{"formula": "monoclinic potassium rubidium palladium oxide KRb3Pd2O4", "sg": "Cm, No. 8", "xc": "DFT-PBEsol", "electron band mass [mₑ]": 2.05}
{"formula": "tetragonal Mg6CuGa intermetallic", "sg": "I4/mmm, No. 139", "xc": "DFT-r2SCAN", "E_form [eV/atom]": -0.03}
{"formula": "rhombohedral Lu2RhNi3 intermetallic", "sg": "R-3m, No. 166", "xc": "PET-OMat-S (machine-learned potential)", "bulk modulus B [GPa]": 135}
{"formula": "Cs2LiAlCl6", "sg": "Fm-3m", "case": "at 1.5 GPa", "xc": "DFT-PBEsol", "remark": "doubtful: two programs disagree under PBEsol", "static dielectric constant": 10.3}
{"formula": "tetragonal TiNb2CN2", "sg": "I4/mmm, No. 139", "xc": "r2SCAN-L", "N(E) within ~0.2 eV of EF [states/eV per atom]": 0.360}
{"formula": "rhombohedral Pb3Cl3I2Br", "sg": "R3, No. 146", "xc": "mTASK", "electron band mass [mₑ]": 0.63}
{"formula": "cubic cesium strontium magnesium bromide Cs2SrMgBr6", "sg": "Fm-3m, No. 225", "xc": "DFT-PBEsol", "E_form [eV/atom]": -1.96}
{"formula": "HfMo5", "sg": "P4/mmm", "xc": "DFT-HSE06", "bulk modulus B [GPa]": 241}
{"formula": "hexagonal rubidium potassium sodium phosphide RbKNaP", "sg": "P63mc, No. 186", "xc": "SOGGA11", "remark": "doubtful: it relaxed to a cell whose proportions differ from the given one's by over 8%; without LO-TO splitting", "maximum zone-center phonon frequency (no LO-TO splitting) [cm-1]": 182}
{"formula": "Mo3WTe8", "sg": "P-6m2", "xc": "rVV10", "E_form [eV/atom]": -0.09}
{"formula": "Au2InGaTe4", "sg": "I-42m", "case": "on the lattice of Ag2InGaTe4", "xc": "DFT-HSE06", "calculated bandgap energy [eV]": 0.00}
{"formula": "tetragonal Hg2SnGeP4", "sg": "I-4, No. 82", "xc": "DFT-r2SCAN", "volume per atom [Å3/atom]": 23.9}
{"formula": "Mg2BeSe3", "sg": "Cc", "xc": "MACE-MPA-0 (machine-learned potential)", "bulk modulus B [GPa]": 54}
{"formula": "monoclinic MgH4O2I2", "sg": "C2/m, No. 12", "xc": "SevenNet-l3i5 (machine-learned potential)", "E_form [eV/atom]": -1.12}
{"formula": "Ca4PbTeSe4", "sg": "I4/m", "xc": "PET-OMAD-S (machine-learned potential)", "VRH shear modulus G [GPa]": 28.28, "modulus of elasticity (Hill average) [GPa]": 70.85, "C11 [GPa]": 100.7, "C12 [GPa]": 27.79, "C13 [GPa]": 15.52, "C33 [GPa]": 110.3}
{"formula": "tetragonal barium cobalt copper oxide BaCoCu2O4", "sg": "P4/mmm, No. 123", "xc": "DFT-HSE06", "remark": "doubtful: the cells may be in different spin or electronic states, so their differences needn't come from the stated change", "N(E) within ~0.2 eV of EF [states/eV per atom]": 0.108, "degree of spin polarisation around EF [%]": -91.47, "maximum site-projected spin moment [μ_B]": 1.779}